r2SCAN+rVV10 on r2SCAN geometries predicts that one impact of a neutral 50 eV Kr atom on bare (100) face of Si with tilted dimers in p(2×2) periodicity (incident along the normal, aimed at a point 0.1 Å from the highest Si atom, on a line that passes 0.10 Å from Si at the top and 1.82 Å from Si 1.4 Å below the top, slab at 0 K, at the moment of the greatest force on the projectile) (remark: not checked against measurements; one trajectory, not a mean) has a potential energy (relative to the slab at rest and the projectile far away) of 11.82 eV.

PBEsol on r2SCAN geometries gives one impact of a neutral 25 eV Kr atom on bare monoclinic HfO2(-111) (incident along the normal, aimed at a point 0.1 Å from the highest Hf atom, on a line that passes 1.69 Å from O at the top and 0.10 Å from Hf 0.9 Å below the top, slab at 0 K, at the moment of the greatest force on the projectile) (remark: not checked against measurements; one trajectory, not a mean) a potential energy (relative to the slab at rest and the projectile far away) of 17.37 eV.